Computed values

According to PBE, lithium zinc niobate (space group P4₃22, no. 95) (lattice parameters set to LiMnNbO₄ values) has a mean nearest-neighbour (NN) spacing of 1.944 Å and an average nearest-neighbor distance at the 6-coordinate Zn site of 2.151 Å.
At the SevenNet-0 (machine-learned potential) level, YSc4N5 (space group R-3m) (remark: without LO-TO splitting) shows a highest Γ-point phonon frequency of 641 cm⁻¹.